Simulation summary

formula & space group & method & shear modulus [GPa] & Young's modulus [GPa] \\
\hline
ThS2 & P-3m1 & r2SCAN+D4 & 14 & 35 \\